TASK predicts that an N vacancy near the interface of a Si3N4 layer on the polar faces of GaN (d = 1.4 Å from interface 1 into GaN, (0001) Ga-face of GaN abutting Si3N4, NN: 4 Ga) (remark: one site in one model; a metastable level in HSE06; the same calculation in HSE06 missed its lab check) has a thermodynamic charge transition level ε(+3/+2) referenced to the GaN valence band maximum of 0.04 eV.
TASK gives a Ga vacancy near the interface of Al2O3 on GaN(0001) (6.1 Å into the GaN from interface 1, the Ga face, (0001), of GaN against Al2O3, at a site bonded to 4 N) (remark: one site in one model; the defect moves or rebonds away from this site; the same calculation in HSE06 missed its lab check) a thermodynamic charge transition level ε(+3/0) referenced to the GaN valence band maximum of 0.15 eV.
DFT (r2SCAN) gives N vacancy close to the GaN(1-100)/SiO2 interface (1.8 Å from interface 2 on the GaN side, site with 4 Ga neighbors) (remark: one site in one model; one charge is only metastable; the defect moves or rebonds away from this site; a charge may be bound only by the small cell; the same calculation in HSE06 missed its lab check) a thermodynamic charge transition level ε(+3/+2) referenced to the GaN valence band maximum of -1.38 eV and a thermodynamic charge transition level ε(+2/+1) referenced to the GaN valence band maximum of -0.08 eV.
hybrid DFT (HSE06) gives interstitial H near the pseudomorphic Al0.25Ga0.75N/GaN(0001) interface (2.5 Å into the Al0.25Ga0.75N from interface 1, the Ga face, (0001), of GaN against Al0.25Ga0.75N, bonded to 1 Ga + 1 N at charge +1, bonded to 1 Al + 2 Ga at charge -1) (remark: one site in one model; one charge is only metastable; its depth differs with its charge; this method missed its lab check) a thermodynamic charge transition level ε(+1/0) referenced to the GaN valence band maximum of 3.62 eV, an Ec − E(+1/0), GaN of -0.41 eV, a thermodynamic charge transition level ε(+1/0) referenced to the Al0.25Ga0.75N valence band maximum of 3.81 eV and an Ec − E(+1/0), Al0.25Ga0.75N of -0.10 eV.